Simulation summary

PBEsol ΔSCF on r2SCAN+rVV10 geometries predicts that a Si atom (in SiH2; bonded to 2 H, and to O and Si of the surface) of reacted SiH2 (turned into H3OSi (with OH from the slab, on Si)) on silanol-terminated SiO₂ (α-cristobalite, (101) face) with 4.9 single ≡Si–OH sites per nm² (coverage 0.61 per nm²) (remark: not checked against measurements; other products may be lower) has a XPS chemical shift of Si 2p3/2 vs. Si bonded to 2 H in SiH₂(g) of -1.68 eV. r2SCAN ΔSCF on r2SCAN+rVV10 geometries predicts that a Si atom (bonded to 3 C and N) of intact adsorbed SiMe3(NMe2) on bare Si(100) in the p(2×2) buckled-dimer reconstruction (coverage 0.85 per nm²) (remark: not checked against measurements) has an EB(Si 2p3/2) − EB(Si 2p3/2, Si bonded to N and 3 C in SiMe3(NMe2) gas) of 0.84 eV, an initial-state part of the Si 2p3/2 shift (relative to Si bonded to N and 3 C in gaseous SiMe3(NMe2)) of 2.34 eV and a final-state (screening) part of the Si 2p3/2 shift (relative to Si bonded to N and 3 C in gaseous SiMe3(NMe2)) of -1.50 eV. HSE06 ΔSCF on r2SCAN+rVV10 geometries gives a Si atom (in CH3Cl2Si; bonded to C and 2 Cl, and to O of the surface) of reacted SiMeCl3 (split into CH3Cl2Si (on O) and Cl (with no bond to the surface)) on a-Al₂O₃ with OH coverage of 7.2 nm⁻² (coverage 0.90 per nm²) (remark: not checked against measurements; one small patch, and a learned potential made the glass; the surface is metastable, as it has a lower form; other products may be lower) a core-level Si 2p3/2 binding-energy shift (relative to Si bonded to C and 3 Cl in gaseous SiMeCl3) of -1.54 eV.